Calculated properties

YCuSi in P63/mmc, (11-20) surface, 4.1 Å film | HSE06 (remark: doubtful: it includes the strain energy of another functional's geometry) | surface energy per unit area 1.46 J m⁻²
GeSc2Te4 in I-4m2, (100) surface, 5.9 Å film | r²SCAN | surface energy per unit area 0.20 J m⁻²
GdAgSi in P-62m, (10-10) surface, 18.1 Å film | HSEsol (remark: doubtful: it includes the strain energy of another functional's geometry) | surface energy per unit area 1.62 J m⁻²
Ag2SiSe3 in P21/c, (010) surface, 6.9 Å film | r2SCAN+rVV10 (remark: doubtful: it includes the strain energy of another functional's geometry) | surface energy per unit area 0.38 J m⁻²
TaNb5Mo6 in Immm, (001) surface, 13.5 Å film | MACE-MPA-0 (machine-learned potential) | surface energy per unit area 2.55 J m⁻²
Zr<sub>2</sub>WVC<sub>4</sub>(11-20) in R3m, 4.7 Å slab | r²SCAN | surface energy per unit area 3.07 J m⁻²
BaSrO2 in P-6m2, (11-20) surface, 3.6 Å film | rigid-ion Morse (force field) | surface energy per unit area 0.97 J m⁻²
TiPd<sub>3</sub>(100) in I4/mmm, 3.9 Å slab | HSEsol (remark: doubtful: it includes the strain energy of another functional's geometry) | surface energy per unit area 2.04 J m⁻²
UCo in I213, (110) surface, 13.2 Å film | LDA (remark: doubtful: it includes the strain energy of another functional's geometry) | surface energy per unit area 2.42 J m⁻²
Ba<sub>4</sub>LaO<sub>5</sub>(100) in I4, 17.1 Å slab | HSE06 (remark: doubtful: it includes the strain energy of another functional's geometry) | surface energy per unit area 0.40 J m⁻²
TlF<sub>3</sub> (thallium trifluoride) in Pnma, (010) facet, 7.1 Å slab | GGA-PBEsol | surface energy per unit area 0.16 J m⁻²
MgHfZrPd(110) in P4mm, 13.8 Å slab | r²SCAN | surface energy per unit area 1.66 J m⁻²
AgBO<sub>2</sub> (silver metaborate) in C2/c, (001) facet, 7.6 Å slab | MACE-MPA-0 (machine-learned potential) | surface energy per unit area 0.49 J m⁻²
CdZn<sub>2</sub>Te<sub>3</sub>(010) in Imm2, 6.6 Å slab | HISS (remark: doubtful: it includes the strain energy of another functional's geometry) | surface energy per unit area 0.32 J m⁻²
NH<sub>4</sub>At(110) in P-43m, 9.2 Å slab | r2SCAN+D3(BJ) | surface energy per unit area 0.21 J m⁻²
VW<sub>3</sub>(110) in Fm-3m, 4.4 Å slab | WC (remark: doubtful: it includes the strain energy of another functional's geometry) | surface energy per unit area 3.38 J m⁻²
Mn<sub>4</sub>AuC<sub>2</sub>As(11-20) in P-6m2, 7.4 Å slab | HSE06 (remark: doubtful: it includes the strain energy of another functional's geometry) | surface energy per unit area 1.06 J m⁻²
Ta3Te4 in P63/m, (0001) surface, 7.1 Å film | MACE-MPA-0 (machine-learned potential) | surface energy per unit area 0.53 J m⁻²
Sc6As2S in C2/m, (110) surface, 3.5 Å film | HSE06 (remark: doubtful: it includes the strain energy of another functional's geometry) | surface energy per unit area 1.42 J m⁻²
Zr8Au in I4/mmm, (100) surface, 19.1 Å film | r²SCAN | surface energy per unit area 1.80 J m⁻²
Hf<sub>3</sub>PdNi<sub>2</sub>Al<sub>3</sub>(10-10) in P-62m, 18.0 Å slab | PET-OMat-S (machine-learned potential) | surface energy per unit area 2.04 J m⁻²
Au<sub>8</sub>Al(100) in C2/m, 13.2 Å slab | GGA-PBEsol | surface energy per unit area 1.18 J m⁻²
Mg<sub>4</sub>Ag<sub>5</sub>Zn(110) in P4/mmm, 6.9 Å slab | GGA-PBEsol | surface energy per unit area 0.96 J m⁻²
TiNi3Al4 in I4/mmm, (100) surface, 9.7 Å film | HSEsol (remark: doubtful: it includes the strain energy of another functional's geometry) | surface energy per unit area 1.96 J m⁻²
Sc<sub>2</sub>CoSi<sub>2</sub>(010) in C2/m, 3.9 Å slab | MACE-MPA-0 (machine-learned potential) | surface energy per unit area 1.75 J m⁻²
IrB in Cmcm, (100) surface, 4.0 Å film | GGA-PBEsol | surface energy per unit area 2.67 J m⁻²
BaNiGe<sub>2</sub>(11-20) in R-3m, 14.2 Å slab | MACE-MPA-0 (machine-learned potential) | surface energy per unit area 0.58 J m⁻²
Zr<sub>4</sub>ZnInC<sub>2</sub>(11-20) in P-6m2, 6.6 Å slab | PET-OMat-S (machine-learned potential) | surface energy per unit area 1.67 J m⁻²
Ti<sub>2</sub>Co<sub>2</sub>Al(100) in P4/mbm, 13.5 Å slab | GGA-PBEsol | surface energy per unit area 2.36 J m⁻²
Au3AgCu2 in P4/mmm, (101) surface, 10.9 Å film | HSE06 (remark: doubtful: it includes the strain energy of another functional's geometry) | surface energy per unit area 1.08 J m⁻²
MoNi<sub>3</sub>(10-10) in P6<sub>3</sub>/mmc, 8.7 Å slab | GGA-PBEsol | surface energy per unit area 2.65 J m⁻²
Sc4Rh3Cu in P4/mmm, (110) surface, 9.0 Å film | SevenNet-l3i5 (machine-learned potential) | surface energy per unit area 1.10 J m⁻²